At the r²SCAN level, a substitutional Ni dopant in Pt (12.5% Ni) shows a mean density of states in a window of roughly ±0.4 eV centred on E<sub>F</sub> of 1.257 states/eV per atom, a spin polarization near the Fermi level of -30.50 % and a maximum atom-resolved spin moment of 1.111 μ_B.
At the rSCAN level, B20 NiSi (P2<sub>1</sub>3) shows a mean density of states in a window of roughly ±0.4 eV centred on E<sub>F</sub> of 0.331 states/eV per atom.
At the TPSS level, a Sn-for-As substitution in rock-salt LaAs (25% Sn) (remark: doubtful) shows a mean density of states in a window of roughly ±0.4 eV centred on E<sub>F</sub> of 0.432 states/eV per atom.
According to GGA-PBE, a Se-for-Sb substitution (next to 1 Ga and 3 In) in As1 Ga2 In1 Sb2 (P3m1) (1 in 8) has a mean density of states in a window of roughly ±0.4 eV centred on E<sub>F</sub> of 0.121 states/eV per atom.
At the PBE+D3 level, rock-salt InN (Fm-3m) (remark: doubtful) shows a mean density of states in a window of roughly ±0.4 eV centred on E<sub>F</sub> of 0.042 states/eV per atom.
At the r²SCAN level, Re2 Zr1 (P6<sub>3</sub>/mmc) (remark: doubtful: the average over energy may be far from the value at the Fermi level itself, and can even change the other way) shows a mean density of states in a window of roughly ±0.4 eV centred on E<sub>F</sub> of 0.851 states/eV per atom.
According to GGA-PBEsol, a free-standing 2D crystal of Hf1 Pt1 Se2 Te2 (remark: doubtful) has a mean density of states in a window of roughly ±0.4 eV centred on E<sub>F</sub> of 0.259 states/eV per atom.
At the GGA-PBE level, Ge substituting for As in PtAs (P63/mmc) (6.25% Ge) shows a mean density of states in a window of roughly ±0.4 eV centred on E<sub>F</sub> of 0.520 states/eV per atom.
At the GGA-PBE level, ordered Ta<sub>0.6</sub>Nb<sub>0.4</sub>C (I4/mmm) (remark: doubtful) shows a mean density of states in a window of roughly ±0.4 eV centred on E<sub>F</sub> of 0.338 states/eV per atom.
At the RPBE level, a neutral B interstitial in fluorite-type CoSi<sub>2</sub> (48-atom cell) shows a mean density of states in a window of roughly ±0.4 eV centred on E<sub>F</sub> of 0.279 states/eV per atom.
At the RPBE level, Mg5Ge (R32) (remark: doubtful) shows a mean density of states in a window of roughly ±0.4 eV centred on E<sub>F</sub> of 0.457 states/eV per atom.
At the GGA-PBE level, Sn substituting for Al (next to 4 N) in Ga4Al2N5P (P3m1) (1 in 8) shows a mean density of states in a window of roughly ±0.4 eV centred on E<sub>F</sub> of 0.072 states/eV per atom.